Relaxed structures from a DFT study of Co on Al's site in GaAl3P4 (P-43m)

They can include metastable forms and reference structures, such as a clean host or a free molecule. Learned potentials proposed many of the starting structures, and made any amorphous part.

A periodic cell (Al17CoGa6P24, charge -1, net moment 3 μB), relaxed in DD-RSH-CAM with forces of up to 0.10 eV/Å left:
48
Lattice="-5.4726 -5.4726 5.4726 -5.4726 5.4726 5.4726 -5.4726 0 -10.9453" pbc="T T T"
Al -8.214 -0.006 -8.181
P -9.579 -1.388 -6.831
P -6.864 1.353 -6.833
Al -8.208 -2.767 -5.467
Ga -5.504 -0.004 -5.475
Al -8.214 2.706 -5.477
P -9.559 -4.119 -4.11
P -6.855 -1.384 -4.088
P -9.583 1.366 -4.09
Co -10.947 -2.734 -2.736
Al -5.486 -2.739 -2.726
Al -8.213 0 -2.716
Al -2.737 0.003 -2.737
Al -10.947 2.742 -2.736
P -6.861 -4.105 -1.367
P -9.553 -1.358 -1.357
P -4.104 -1.369 -1.37
P -12.31 1.367 -1.382
P -6.837 1.385 -1.371
P -9.57 4.106 -1.37
Al -8.212 -2.712 0.003
Ga -16.388 -0.005 0.002
Ga -10.925 -0.006 -0.008
Ga -5.476 0.006 0.005
Al -8.212 2.74 0
P -9.568 -4.109 1.364
P -12.314 -1.387 1.357
P -6.839 -1.368 1.388
P -1.378 -1.366 1.372
P -9.576 1.386 1.382
P -4.088 1.368 1.366
P -6.843 4.103 1.37
Al -10.942 -2.739 2.719
Al -13.681 -0.006 2.708
Al -8.21 0.012 2.736
Al -5.463 2.733 2.726
Al -5.48 -2.74 2.753
P -6.852 -4.11 4.11
P -9.582 -1.368 4.085
P -6.846 1.386 4.092
P -4.093 4.088 4.087
Al -8.208 -2.712 5.47
Ga -10.945 0.006 5.466
Ga -5.494 -0.006 5.478
Al -8.209 2.74 5.474
P -6.867 -1.358 6.829
P -9.584 1.385 6.844
Al -8.207 0.001 8.189

A periodic cell (Al17CoGa6P24, charge -2, net moment 2 μB), relaxed in DD-RSH-CAM with forces of up to 0.10 eV/Å left:
48
Lattice="-5.4726 -5.4726 5.4726 -5.4726 5.4726 5.4726 -5.4726 0 -10.9453" pbc="T T T"
Al -8.204 0 -8.157
P -6.873 1.359 -6.823
Al -8.216 -2.775 -5.459
Ga -5.528 0 -5.483
Al -8.207 2.699 -5.485
P -9.552 -4.108 -4.118
P -12.293 -1.389 -4.077
P -6.854 -1.388 -4.076
P -9.586 1.373 -4.087
Co -10.949 -2.83 -2.733
Al -5.488 -2.737 -2.718
Al -8.243 -0.022 -2.699
Al -2.738 0.019 -2.737
Al -10.947 2.74 -2.737
P -6.872 -4.103 -1.37
P -9.595 -1.388 -1.398
P -4.106 -1.357 -1.366
P -12.307 1.375 -1.387
P -6.842 1.389 -1.383
P -9.568 4.11 -1.369
Al -8.24 -2.678 -0.024
Ga -16.363 0.001 0.011
Ga -10.908 -0.028 -0.038
Ga -5.479 0.023 0.01
Al -8.213 2.743 -0.001
P -9.57 -4.106 1.353
P -12.307 -1.388 1.358
P -6.846 -1.364 1.387
P -1.381 -1.362 1.369
P -9.586 1.39 1.379
P -4.076 1.371 1.368
P -6.842 4.117 1.367
Al -10.936 -2.735 2.716
Al -13.692 0.001 2.682
Al -8.21 0.028 2.737
Al -5.46 2.736 2.718
Al -5.486 -2.736 2.757
P -6.851 -4.108 4.121
P -9.575 -1.364 4.088
P -4.113 -1.39 4.114
P -6.835 1.393 4.093
P -4.093 4.085 4.076
Al -8.179 -2.677 5.497
Ga -10.942 0.024 5.462
Ga -5.511 -0.028 5.506
Al -8.209 2.743 5.476
P -9.579 1.387 6.858
Al -8.174 -0.024 8.17

A periodic cell (Al17CoGa6P24, charge -2, net moment 2 μB), relaxed in DD-RSH-CAM:
48
Lattice="-5.4726 -5.4726 5.4726 -5.4726 5.4726 5.4726 -5.4726 0 -10.9453" pbc="T T T"
Al -8.206 -0.012 -8.179
P -9.578 -1.388 -6.834
P -6.873 1.348 -6.817
Al -8.202 -2.751 -5.473
Ga -5.503 -0.022 -5.476
Al -8.219 2.722 -5.474
Ga -10.918 5.455 -5.468
P -9.546 -4.122 -4.127
P -6.852 -1.39 -4.078
P -9.584 1.361 -4.089
Co -10.949 -2.745 -2.737
Al -5.476 -2.74 -2.707
Al -8.217 -0.01 -2.717
Al -2.736 0.024 -2.739
Al -10.947 2.746 -2.739
P -6.867 -4.104 -1.37
P -9.551 -1.359 -1.354
P -4.096 -1.358 -1.367
P -12.306 1.362 -1.386
P -6.837 1.392 -1.384
P -9.567 4.096 -1.368
Al -8.208 -2.715 0.007
Ga -10.927 -0.018 -0.007
Ga -5.479 0.029 0.005
Al -8.205 2.73 0.008
P -9.571 -4.108 1.356
P -12.318 -1.388 1.364
P -6.843 -1.367 1.389
P -1.385 -1.374 1.37
P -9.585 1.391 1.385
P -4.082 1.369 1.37
P -6.845 4.115 1.363
Al -10.93 -2.74 2.72
Al -13.69 -0.015 2.708
Al -8.21 0.033 2.735
Al -5.472 2.73 2.708
Al -5.492 -2.742 2.754
P -6.851 -4.107 4.118
P -9.575 -1.367 4.08
P -6.837 1.393 4.088
P -4.099 4.084 4.08
Al -8.212 -2.717 5.467
Ga -10.938 0.03 5.464
Ga -5.494 -0.014 5.479
Al -8.216 2.727 5.468
P -6.871 -1.357 6.827
P -9.585 1.392 6.861
Al -8.204 -0.008 8.191

A periodic cell (Al17CoGa6P24, charge -4), relaxed in DD-RSH-CAM:
48
Lattice="-5.4726 -5.4726 5.4726 -5.4726 5.4726 5.4726 -5.4726 0 -10.9453" pbc="T T T"
P -6.834 -1.336 -9.547
Al -8.217 0.031 -8.159
P -6.866 1.405 -6.85
P -9.574 -1.375 -6.821
Ga -10.898 -5.433 -5.458
Al -8.207 -2.792 -5.458
Ga -5.523 0.051 -5.492
Al -8.207 2.679 -5.479
P -9.557 -4.073 -4.098
P -12.285 -1.409 -4.051
P -6.854 -1.366 -4.094
P -9.584 1.372 -4.089
Co -10.943 -2.824 -2.742
Al -5.496 -2.727 -2.747
Al -8.234 -0.01 -2.69
Al -2.739 -0.029 -2.732
Al -10.944 2.71 -2.734
P -6.847 -4.102 -1.365
P -15.036 -1.372 -1.378
P -9.604 -1.407 -1.423
P -4.097 -1.396 -1.367
P -12.315 1.373 -1.384
P -6.839 1.387 -1.376
P -9.583 4.14 -1.397
Al -8.242 -2.676 -0.043
Ga -10.892 -0.015 -0.041
Ga -5.48 -0.045 0.003
Al -8.242 2.762 -0.036
P -12.314 -1.37 1.348
P -9.557 -4.099 1.365
P -6.843 -1.397 1.39
P -9.564 1.383 1.381
P -4.101 1.368 1.363
P -6.858 4.08 1.373
Al -10.962 -2.728 2.7
Al -13.676 0.037 2.685
Al -8.21 -0.032 2.741
Al -5.455 2.752 2.742
Al -5.462 -2.722 2.771
P -6.863 -4.101 4.109
P -9.585 -1.397 4.09
P -6.854 1.383 4.092
Al -8.18 -2.671 5.515
Ga -10.943 -0.044 5.473
Ga -5.527 -0.024 5.507
Al -8.182 2.766 5.507
P -9.582 1.383 6.849
Al -8.188 -0.021 8.16

A periodic cell (Al17CoGa6P24, charge -4, net moment 2 μB), relaxed in DD-RSH-CAM:
48
Lattice="-5.4726 -5.4726 5.4726 -5.4726 5.4726 5.4726 -5.4726 0 -10.9453" pbc="T T T"
P -6.84 -1.358 -9.563
Al -8.215 0.006 -8.187
P -9.57 -1.384 -6.833
P -6.877 1.363 -6.827
Al -8.201 -2.771 -5.465
Ga -5.502 0.014 -5.477
Al -8.218 2.7 -5.475
P -9.549 -4.108 -4.116
P -6.852 -1.377 -4.084
P -9.583 1.37 -4.088
Co -10.948 -2.744 -2.734
Al -5.484 -2.736 -2.729
Al -8.213 0.006 -2.709
Al -2.739 -0.013 -2.734
Al -10.946 2.721 -2.735
P -6.852 -4.105 -1.366
P -9.547 -1.36 -1.356
P -4.096 -1.382 -1.368
P -12.314 1.372 -1.384
P -6.835 1.385 -1.371
P -9.579 4.115 -1.383
Al -8.215 -2.71 -0.003
Ga -16.39 0.009 0.002
Ga -10.921 -0.002 -0.011
Ga -5.477 -0.024 0.003
Al -8.225 2.746 -0.017
P -9.568 -4.105 1.37
P -12.321 -1.38 1.359
P -6.842 -1.381 1.396
P -9.572 1.384 1.383
P -4.096 1.367 1.365
P -6.856 4.092 1.372
Al -10.953 -2.732 2.715
Al -13.679 0.01 2.712
Al -8.21 -0.007 2.739
Al -5.465 2.74 2.727
Al -5.47 -2.731 2.756
P -6.852 -4.105 4.104
P -9.584 -1.38 4.08
P -6.846 1.385 4.091
Al -8.206 -2.707 5.475
Ga -10.945 -0.024 5.47
Ga -5.496 -0.007 5.478
Al -8.196 2.748 5.489
P -6.87 -1.36 6.827
P -9.585 1.383 6.843
Al -8.206 0.002 8.179
P -9.566 -1.379 9.557

A periodic cell (Al17CoGa6P24, charge -3, net moment 1 μB), relaxed in DD-RSH-CAM:
48
Lattice="-5.4726 -5.4726 5.4726 -5.4726 5.4726 5.4726 -5.4726 0 -10.9453" pbc="T T T"
P -6.846 -1.364 -9.567
Al -8.173 0.013 -8.139
P -6.802 1.39 -6.865
P -9.571 -1.387 -6.828
Ga -5.536 -0.012 -5.492
Al -8.186 2.682 -5.507
Al -8.227 -2.787 -5.444
P -9.579 -4.092 -4.07
P -6.862 -1.397 -4.073
P -9.569 1.367 -4.088
P -4.105 1.359 -4.114
Co -10.995 -2.678 -2.805
Al -5.478 -2.739 -2.713
Al -8.243 -0.042 -2.691
Al -2.737 0.029 -2.735
Al -10.948 2.735 -2.74
P -6.872 -4.101 -1.374
P -9.587 -1.412 -1.383
P -4.096 -1.364 -1.365
P -12.306 1.365 -1.374
P -6.841 1.38 -1.381
P -9.574 4.097 -1.373
Al -8.233 -2.699 -0.007
Ga -10.907 -0.051 -0.028
Ga -16.347 0.004 0.03
Ga -5.473 0.028 0.016
Al -8.209 2.737 0.002
P -12.322 -1.397 1.36
P -6.845 -1.371 1.392
P -9.587 1.386 1.378
P -4.073 1.368 1.385
P -6.845 4.11 1.37
Al -10.937 -2.739 2.717
Al -13.705 -0.007 2.686
Al -8.214 0.031 2.735
Al -5.465 2.731 2.717
Al -5.484 -2.738 2.759
P -6.837 -4.112 4.122
P -9.58 -1.373 4.08
P -6.838 1.394 4.09
P -4.087 4.082 4.08
Al -8.202 -2.717 5.474
Ga -10.947 0.031 5.459
Ga -5.494 -0.01 5.492
Al -8.205 2.73 5.482
P -6.886 -1.347 6.811
P -9.586 1.389 6.861
Al -8.187 -0.008 8.187

A periodic cell (Al17CoGa6P24, charge -3, net moment 1 μB), relaxed in DD-RSH-CAM:
48
Lattice="-5.4726 -5.4726 5.4726 -5.4726 5.4726 5.4726 -5.4726 0 -10.9453" pbc="T T T"
Al -8.206 -0.002 -8.183
P -6.873 1.354 -6.818
Al -8.206 -2.761 -5.473
Ga -5.505 -0.009 -5.473
Al -8.219 2.709 -5.475
P -9.545 -4.116 -4.121
P -6.855 -1.391 -4.078
P -9.584 1.37 -4.088
Co -10.951 -2.742 -2.737
Al -5.478 -2.737 -2.715
Al -8.217 -0.003 -2.716
Al -2.744 0.006 -2.74
Al -10.948 2.736 -2.737
P -6.864 -4.101 -1.369
P -9.546 -1.363 -1.352
P -4.096 -1.366 -1.365
P -12.309 1.37 -1.381
P -6.841 1.389 -1.38
P -9.572 4.107 -1.375
Al -8.207 -2.712 0.009
Ga -16.386 -0.002 0
Ga -10.924 -0.01 -0.008
Ga -5.479 0.006 0.001
Al -8.214 2.74 -0.004
P -9.575 -4.104 1.359
P -12.314 -1.389 1.362
P -6.834 -1.368 1.396
P -1.375 -1.362 1.372
P -9.581 1.39 1.381
P -4.09 1.363 1.37
P -6.851 4.106 1.371
Al -10.937 -2.734 2.725
Al -13.681 -0.005 2.71
Al -8.211 0.014 2.733
Al -5.471 2.733 2.719
Al -5.48 -2.744 2.752
P -6.855 -4.112 4.108
P -9.577 -1.364 4.086
P -4.104 -1.386 4.102
P -6.842 1.382 4.093
P -4.098 4.085 4.081
Al -8.211 -2.718 5.469
Ga -10.949 0.005 5.465
Ga -5.489 -0.012 5.479
Al -8.204 2.74 5.476
P -6.874 -1.36 6.823
P -9.58 1.382 6.846
Al -8.204 -0.002 8.19

A periodic cell (Al17CoGa6P24, net moment 4 μB), relaxed in DD-RSH-CAM:
48
Lattice="-5.4726 -5.4726 5.4726 -5.4726 5.4726 5.4726 -5.4726 0 -10.9453" pbc="T T T"
Al -8.196 -0.003 -8.217
P -6.84 1.333 -6.817
Al -8.231 -2.741 -5.464
Ga -5.48 -0.023 -5.451
Al -8.191 2.735 -5.48
P -9.582 -4.135 -4.118
P -6.859 -1.392 -4.084
P -9.565 1.385 -4.106
P -4.106 1.363 -4.085
Co -10.949 -2.735 -2.736
Al -5.483 -2.738 -2.717
Al -13.673 0 -2.735
Al -8.222 -0.001 -2.744
Al -2.736 -0.006 -2.735
Al -10.947 2.731 -2.736
Al -5.473 2.737 -2.728
P -6.857 -4.101 -1.363
P -4.107 -1.371 -1.367
P -12.331 1.386 -1.368
P -6.853 1.368 -1.371
P -9.579 4.091 -1.367
P -9.585 -1.331 -1.334
Al -8.233 -2.743 0.003
Ga -10.962 0.024 0.022
Ga -5.479 -0.005 0.004
Al -8.21 2.736 0.002
P -12.321 -1.377 1.386
P -6.864 -1.374 1.375
P -9.583 1.39 1.383
P -4.09 1.372 1.363
P -6.841 4.102 1.367
Al -5.473 -2.734 2.728
Al -13.697 -0.002 2.742
Al -8.21 0.016 2.735
Al -5.465 2.734 2.716
P -6.84 -4.106 4.088
P -9.557 -1.374 4.095
P -4.099 -1.377 4.091
P -6.84 1.391 4.089
P -4.09 4.081 4.083
Ga -5.464 0.023 5.449
Al -8.187 -2.739 5.471
Ga -10.94 -0.005 5.466
Al -8.21 2.737 5.471
Ga -5.461 5.453 5.45
P -6.836 -1.329 6.811
P -9.571 1.371 6.842
P -6.838 4.093 6.839

A periodic cell (Al17CoGa6P24, charge +1, net moment 3 μB), relaxed in DD-RSH-CAM with forces of up to 0.11 eV/Å left:
48
Lattice="-5.4726 -5.4726 5.4726 -5.4726 5.4726 5.4726 -5.4726 0 -10.9453" pbc="T T T"
P -9.556 -1.357 -6.857
P -9.552 4.075 -6.859
P -6.848 1.351 -6.756
Al -8.208 -2.737 -5.495
Ga -5.444 -0.019 -5.429
Al -8.215 2.751 -5.437
P -9.563 -4.114 -4.141
P -6.867 -1.394 -4.092
P -9.588 1.366 -4.091
P -4.092 1.362 -4.069
P -12.297 4.109 -4.107
Co -10.975 -2.734 -2.777
Al -8.23 -0.019 -2.753
Al -5.474 -2.737 -2.718
Al -13.684 0.012 -2.721
Al -2.724 -0.018 -2.73
Al -10.947 2.743 -2.73
Al -5.489 2.72 -2.731
P -6.85 -4.091 -1.363
P -4.1 -1.377 -1.367
P -12.312 1.372 -1.376
P -6.87 1.352 -1.361
P -9.577 4.101 -1.366
P -9.602 -1.37 -1.308
Al -8.21 -2.755 0.026
Ga -10.968 0.016 0.035
Ga -5.473 -0.015 -0.001
Al -8.22 2.732 0.002
P -12.33 -1.365 1.402
P -6.844 -1.376 1.381
P -9.577 1.381 1.39
P -4.096 1.376 1.36
P -6.844 4.089 1.364
Al -5.458 -2.735 2.732
Al -8.214 -0.005 2.734
Al -2.707 0.021 2.704
Al -5.466 2.737 2.717
Al -13.7 0.017 2.756
P -6.831 -4.106 4.087
P -9.584 -1.376 4.091
P -6.852 1.389 4.072
Al -8.211 -2.761 5.439
Ga -5.462 0.035 5.424
Ga -10.948 -0.008 5.474
Al -8.197 2.743 5.471
P -6.882 -1.307 6.765
P -9.565 1.378 6.829
Ga -10.927 -0.014 10.912

A periodic cell (Al17CoGa6P24, charge +1, net moment 1 μB), relaxed in DD-RSH-CAM with forces of up to 0.19 eV/Å left:
48
Lattice="-5.4726 -5.4726 5.4726 -5.4726 5.4726 5.4726 -5.4726 0 -10.9453" pbc="T T T"
P -6.833 -1.356 -9.571
P -6.912 1.383 -6.805
Ga -10.936 -5.45 -5.47
Al -8.191 -2.75 -5.497
Ga -10.905 -0.015 -5.471
Ga -5.448 0.013 -5.48
Al -8.237 2.758 -5.446
P -9.526 -4.085 -4.118
P -6.85 -1.372 -4.119
P -9.586 1.376 -4.088
P -4.096 1.365 -4.083
Co -10.919 -2.773 -2.752
Al -8.193 0.011 -2.773
Al -5.477 -2.729 -2.735
Al -2.728 -0.019 -2.737
Al -10.952 2.745 -2.731
Al -5.475 2.723 -2.731
P -4.091 -1.386 -1.373
P -12.311 1.37 -1.388
P -6.858 1.368 -1.369
P -9.574 4.114 -1.387
P -9.534 -1.328 -1.321
Al -8.195 -2.781 0.015
Ga -10.984 0.006 0.015
Ga -5.478 -0.018 -0.016
Al -8.222 2.741 -0.009
P -12.319 -1.379 1.388
P -6.856 -1.366 1.369
P -9.574 1.372 1.375
P -4.122 1.355 1.363
P -6.841 4.079 1.375
Al -5.484 -2.738 2.728
Al -13.673 0.011 2.732
Al -8.217 -0.008 2.737
Al -2.742 0.004 2.71
Al -5.464 2.728 2.741
P -6.848 -4.101 4.093
P -9.573 -1.377 4.104
P -4.093 -1.38 4.09
P -12.306 1.368 4.101
P -6.846 1.354 4.108
P -4.107 4.103 4.107
Al -8.227 -2.78 5.464
Ga -10.946 -0.008 5.48
Al -8.194 2.74 5.482
P -6.914 -1.337 6.831
P -9.577 1.388 6.838
Al -8.247 0.025 8.231

A periodic cell (Al17CoGa6P24, charge +2), relaxed in HSE06:
48
Lattice="-5.4726 -5.4726 5.4726 -5.4726 5.4726 5.4726 -5.4726 0 -10.9453" pbc="T T T"
P -6.745 1.477 -6.938
P -9.59 4.123 -6.814
Al -8.222 -2.683 -5.473
Ga -10.896 0 -5.482
Ga -5.41 0.012 -5.485
Al -8.198 2.789 -5.471
P -6.833 -1.35 -4.129
P -9.564 1.376 -4.121
P -9.69 -3.984 -3.994
P -12.199 -1.469 -3.996
Al -8.209 -0.002 -2.786
Co -10.953 -2.728 -2.728
Al -13.68 -0.005 -2.685
Al -2.737 -0.007 -2.739
Al -10.947 2.743 -2.737
Al -5.484 2.732 -2.706
P -9.692 -1.47 -1.477
P -4.1 -1.375 -1.378
P -6.868 1.339 -1.369
P -12.332 1.382 -1.351
P -9.57 4.094 -1.37
Al -8.212 -2.784 -0.013
Ga -10.998 0.001 0.003
Ga -5.477 -0.018 -0.011
Ga -0.065 0.014 0.01
Al -8.199 2.723 0.008
P -6.861 -1.381 1.34
P -9.565 1.333 1.349
P -9.585 -4.088 1.379
P -12.331 -1.346 1.394
P -4.128 1.375 1.373
P -6.844 4.098 1.375
Al -5.462 -2.743 2.703
Al -8.21 -0.029 2.736
Al -2.722 0.027 2.683
Al -10.93 2.73 2.712
Al -13.699 0.028 2.789
Al -5.492 2.733 2.76
P -6.836 -4.088 4.093
P -9.559 -1.382 4.13
P -4.091 -1.35 4.081
P -6.853 1.334 4.123
P -12.292 1.374 4.099
Al -8.206 -2.783 5.486
Ga -10.94 -0.017 5.481
Al -8.22 2.722 5.463
P -9.55 1.337 6.841
P -6.851 4.095 6.842

A periodic cell (Al17CoGa6P24, charge +1, atomic moments summing to 1.4 μB), relaxed in HSE06:
48
Lattice="-5.4726 -5.4726 5.4726 -5.4726 5.4726 5.4726 -5.4726 0 -10.9453" pbc="T T T"
P -6.854 -1.356 -9.55
P -6.875 1.448 -6.876
P -9.574 -1.365 -6.829
P -9.61 4.133 -6.797
Al -8.176 -2.717 -5.481
Ga -5.424 0.046 -5.512
Al -8.239 2.766 -5.453
Ga -10.984 -5.426 -5.422
Ga -10.931 -0.034 -5.434
P -6.809 -1.34 -4.143
P -9.582 1.363 -4.095
P -9.542 -4.025 -4.048
P -12.343 -1.42 -4.023
Al -8.178 0.004 -2.775
Co -10.946 -2.754 -2.737
Al -13.712 0.008 -2.694
Al -2.733 -0.002 -2.73
Al -10.941 2.749 -2.732
Al -5.464 2.727 -2.734
P -9.554 -1.422 -1.431
P -4.093 -1.378 -1.371
P -12.306 1.37 -1.375
P -6.848 1.366 -1.374
P -9.558 4.119 -1.386
Al -8.172 -2.767 -0.016
Ga -10.962 -0.032 -0.035
Ga -5.479 -0.008 -0.011
Al -8.209 2.737 -0.004
P -9.563 1.336 1.345
P -9.555 -4.087 1.362
P -12.306 -1.369 1.37
P -6.846 -1.37 1.36
P -4.147 1.369 1.383
P -6.846 4.099 1.378
Al -5.48 -2.732 2.743
Al -13.65 0.018 2.745
Al -8.21 -0.019 2.744
Al -2.761 0.022 2.727
Al -10.921 2.74 2.708
Al -5.497 2.741 2.772
P -6.852 -4.085 4.12
P -9.574 -1.379 4.118
P -6.852 1.339 4.139
P -12.27 1.366 4.095
Al -8.24 -2.764 5.496
Ga -10.932 -0.005 5.488
Al -8.209 2.736 5.489
P -9.575 1.372 6.862

A periodic cell (Al17CoGa6P24, atomic moments summing to 2 μB), relaxed in HSE06:
48
Lattice="-5.4726 -5.4726 5.4726 -5.4726 5.4726 5.4726 -5.4726 0 -10.9453" pbc="T T T"
P -6.831 -1.344 -9.568
Al -8.196 0.047 -8.22
P -9.548 -1.355 -6.847
P -6.854 1.456 -6.839
Ga -10.939 -5.427 -5.46
Al -8.177 -2.743 -5.501
Ga -10.953 -0.047 -5.457
Ga -5.468 0.046 -5.489
Al -8.243 2.745 -5.442
P -9.571 -4.023 -4.105
P -6.831 -1.363 -4.124
P -9.595 1.343 -4.09
Co -10.945 -2.738 -2.74
Al -13.671 -0.04 -2.733
Al -8.228 -0.044 -2.74
Al -2.734 -0.003 -2.734
Al -10.946 2.74 -2.736
Al -5.497 2.731 -2.742
P -6.833 -4.096 -1.361
P -9.585 -1.449 -1.366
P -4.093 -1.379 -1.366
P -12.296 1.343 -1.385
P -6.864 1.349 -1.378
P -9.583 4.129 -1.381
Al -8.191 -2.738 0.021
Ga -10.938 -0.041 -0.013
Ga -5.479 -0.008 -0.006
Al -8.221 2.739 -0.018
P -9.572 -4.098 1.38
P -12.337 -1.356 1.381
P -6.83 -1.373 1.382
P -9.575 1.36 1.358
P -4.122 1.375 1.36
P -6.853 4.094 1.366
Al -5.45 -2.734 2.74
Al -13.696 0.048 2.732
Al -8.213 -0.006 2.736
Al -10.938 2.738 2.73
Al -5.485 2.733 2.745
P -6.841 -4.094 4.095
P -9.591 -1.377 4.091
P -6.849 1.354 4.12
P -4.122 4.105 4.119
Al -8.232 -2.743 5.452
Ga -10.942 -0.004 5.474
Al -8.2 2.739 5.493
P -6.854 -1.45 6.85
P -9.56 1.353 6.853

A periodic cell (Al17CoGa6P24, charge -1, atomic moments summing to 2.6 μB), relaxed in HSE06 with forces of up to 0.11 eV/Å left:
48
Lattice="-5.4726 -5.4726 5.4726 -5.4726 5.4726 5.4726 -5.4726 0 -10.9453" pbc="T T T"
Al -8.2 0.008 -8.18
P -6.827 1.383 -6.86
P -9.575 -1.379 -6.834
Al -8.223 -2.765 -5.456
Ga -5.505 0.006 -5.487
Al -8.199 2.709 -5.488
P -9.597 -4.089 -4.083
P -12.299 -1.386 -4.086
P -6.851 -1.377 -4.096
P -9.579 1.368 -4.1
P -4.102 1.364 -4.112
Al -13.663 -0.013 -2.753
Co -10.948 -2.736 -2.735
Al -5.484 -2.738 -2.731
Al -8.228 -0.013 -2.72
Al -2.738 0.006 -2.737
Al -10.946 2.736 -2.736
P -6.859 -4.105 -1.367
P -9.593 -1.386 -1.388
P -4.106 -1.367 -1.367
P -12.315 1.37 -1.372
P -6.843 1.375 -1.375
P -9.574 4.108 -1.371
Al -8.228 -2.712 -0.012
Ga -16.388 0.006 0.012
Ga -10.93 -0.017 -0.019
Ga -5.478 0.007 0.005
Al -8.213 2.738 -0.002
P -12.317 -1.378 1.361
P -6.844 -1.371 1.377
P -1.373 -1.364 1.372
P -9.581 1.375 1.373
P -4.091 1.367 1.366
P -6.841 4.106 1.367
Al -10.945 -2.737 2.723
Al -5.476 -2.737 2.749
Al -13.695 0.008 2.707
Al -8.21 0.009 2.737
Al -5.465 2.733 2.731
P -6.846 -4.109 4.112
P -9.577 -1.371 4.096
P -6.84 1.376 4.102
P -4.097 4.096 4.095
Al -8.192 -2.712 5.485
Ga -10.943 0.008 5.466
Ga -5.49 -0.018 5.49
Al -8.207 2.739 5.477
P -9.578 1.374 6.848

A periodic cell (Al17CoGa6P24, charge -2, atomic moments summing to 1.8 μB), relaxed in HSE06:
48
Lattice="-5.4726 -5.4726 5.4726 -5.4726 5.4726 5.4726 -5.4726 0 -10.9453" pbc="T T T"
P -6.843 -1.352 -9.572
Al -8.196 0.018 -8.159
P -9.582 -1.377 -6.833
P -6.851 1.392 -6.841
Al -8.219 -2.774 -5.463
Ga -5.53 0.018 -5.49
Al -8.202 2.698 -5.482
Ga -10.987 -0.042 -5.426
P -9.569 -4.082 -4.106
P -6.857 -1.376 -4.091
P -9.587 1.366 -4.092
P -12.258 -1.423 -4.041
Al -13.636 -0.034 -2.774
Co -10.946 -2.842 -2.739
Al -5.49 -2.735 -2.735
Al -8.256 -0.034 -2.698
Al -2.738 0.02 -2.736
Al -10.947 2.732 -2.737
P -6.862 -4.098 -1.367
P -9.634 -1.424 -1.432
P -4.107 -1.363 -1.37
P -12.306 1.366 -1.38
P -6.848 1.379 -1.376
P -9.579 4.119 -1.373
Al -8.253 -2.68 -0.037
Ga -16.364 0.018 0.015
Ga -10.905 -0.042 -0.049
Ga -5.476 0.018 0.008
Al -8.219 2.749 -0.006
P -9.574 -4.101 1.358
P -12.311 -1.376 1.36
P -6.847 -1.367 1.375
P -9.585 1.38 1.37
P -4.087 1.375 1.368
P -6.841 4.111 1.37
Al -10.946 -2.733 2.722
Al -13.697 0.017 2.687
Al -8.21 0.021 2.737
Al -5.459 2.738 2.735
Al -5.476 -2.733 2.751
P -6.848 -4.101 4.116
P -9.574 -1.367 4.099
P -6.836 1.381 4.104
Al -8.168 -2.68 5.511
Ga -10.945 0.018 5.464
Al -8.203 2.749 5.481
P -9.573 1.377 6.85
P -9.563 -1.377 9.564

A periodic cell (Al17CoGa6P24, charge -4), relaxed in HSE06:
48
Lattice="-5.4726 -5.4726 5.4726 -5.4726 5.4726 5.4726 -5.4726 0 -10.9453" pbc="T T T"
P -6.832 -1.342 -9.564
Al -8.147 0.047 -8.113
P -6.714 1.483 -6.965
P -9.565 -1.384 -6.817
Ga -5.603 0.032 -5.522
Al -8.14 2.639 -5.545
Al -8.281 -2.832 -5.402
Ga -11.008 -0.074 -5.401
P -6.898 -1.399 -4.074
P -9.57 1.352 -4.111
P -4.116 1.364 -4.13
P -9.702 -3.994 -3.985
P -12.186 -1.5 -3.989
Al -13.587 -0.068 -2.803
Co -10.944 -2.747 -2.737
Al -5.509 -2.731 -2.728
Al -8.306 -0.069 -2.671
Al -2.742 0.033 -2.739
Al -10.946 2.703 -2.738
P -9.703 -1.498 -1.482
P -6.88 -4.104 -1.373
P -14.996 -1.399 -1.399
P -4.106 -1.357 -1.362
P -12.322 1.353 -1.365
P -6.852 1.384 -1.377
P -9.59 4.13 -1.38
Al -8.291 -2.669 -0.066
Ga -10.883 -0.069 -0.073
Ga -16.292 0.028 0.046
Ga -5.477 0.031 0.018
Al -8.235 2.757 -0.014
P -12.326 -1.385 1.341
P -6.85 -1.367 1.38
P -9.587 1.395 1.387
P -4.064 1.371 1.369
P -6.844 4.114 1.366
Al -13.745 0.044 2.64
Al -10.952 -2.724 2.706
Al -8.208 0.036 2.741
Al -5.44 2.74 2.728
Al -5.474 -2.725 2.771
P -6.837 -4.116 4.129
P -9.574 -1.367 4.097
P -6.83 1.4 4.092
Al -8.124 -2.667 5.535
Ga -10.947 0.03 5.457
Al -8.189 2.756 5.49
P -9.575 1.384 6.854

A periodic cell (Al17CoGa6P24, charge -3, atomic moments summing to 1.7 μB), relaxed in HSE06:
48
Lattice="-5.4726 -5.4726 5.4726 -5.4726 5.4726 5.4726 -5.4726 0 -10.9453" pbc="T T T"
P -6.84 -1.363 -9.568
Al -8.167 0.02 -8.145
P -6.773 1.408 -6.887
P -9.558 4.088 -6.851
P -9.566 -1.377 -6.822
Ga -5.535 -0.002 -5.496
Al -8.175 2.682 -5.507
Al -8.232 -2.789 -5.437
P -6.862 -1.385 -4.082
P -9.571 1.353 -4.098
P -4.099 1.355 -4.116
P -9.607 -4.076 -4.047
Co -11 -2.675 -2.805
Al -5.47 2.726 -2.761
Al -5.481 -2.738 -2.717
Al -8.247 -0.047 -2.687
Al -2.731 0.028 -2.733
Al -10.944 2.731 -2.738
P -6.864 -4.106 -1.369
P -9.61 -1.437 -1.401
P -4.093 -1.365 -1.364
P -12.307 1.355 -1.37
P -6.839 1.375 -1.37
P -9.577 4.103 -1.366
Al -8.233 -2.7 -0.011
Ga -10.902 -0.058 -0.036
Ga -16.349 0.01 0.036
Ga -5.471 0.024 0.014
Al -8.217 2.731 0.007
P -12.321 -1.383 1.358
P -6.842 -1.37 1.386
P -9.591 1.375 1.381
P -4.079 1.368 1.377
P -6.845 4.11 1.362
Al -13.71 0 2.689
Al -8.212 0.027 2.738
Al -5.461 2.736 2.719
Al -5.482 -2.734 2.762
P -6.835 -4.109 4.127
P -9.591 -1.374 4.079
P -6.832 1.391 4.09
Al -8.205 -2.713 5.473
Ga -10.942 0.031 5.463
Ga -5.501 -0.019 5.493
Al -8.201 2.729 5.48
P -6.877 -1.358 6.823
P -9.588 1.394 6.857
Al -8.192 -0.01 8.185
